Simulation summary

[HSE06] wurtzite InN (space group No. 186): calculated minimum direct band gap = 0.562 eV; vs lab value: band gap = 0.7 eV (wurtzite, 298 K, approximate)
[optB88-vdW] TiNbSiGe (space group No. 47), at 2.5 GPa: volume = 16.0 A^3/atom
[PBE] Co₂NBr (space group No. 156), at the lattice parameters of Co₂NCl (remark: doubtful): electronic density of states near the Fermi level (within about 0.2 eV) = 0.976 states/eV per atom, mean carrier speed at the Fermi energy = 1.704 10⁵ m/s, spin polarization near E_F = -10.06 %, maximum spin magnetic moment on a single atom = 1.457 Bohr magnetons
[r2SCAN] ordered In₀.₇₅Ga₀.₂₅Te₀.₅Se₀.₅ (space group No. 22): volume = 30.0 A^3/atom
[GFN1-xTB (tight binding)] WSSe (space group P-3m1), P-3m1 order with 14% unlike pairs: relative energy vs. P6̄m2 ordering = 16.91 meV per atom
[PBE] ordered In₀.₂₅Sc₀.₅Ga₀.₂₅N (space group No. 119), shear strain of +3% between the [100] and [001] directions: average nearest-neighbour interatomic distance = 2.172 Å, shortest In–neighbor distance in the first coordination shell = 2.265 Å, longest In bond length in the first coordination shell = 2.306 Å
[MACE-MPA-0 (machine-learned potential)] Ru₂BiNaO₆ (space group No. 123) (remark: without LO-TO splitting): highest optical phonon frequency at Γ = 714 cm-1
[revPBE] VTaSe₅ (space group No. 107), at 2 GPa (remark: doubtful): magnetic moment = 0.03 Bohr magnetons per atom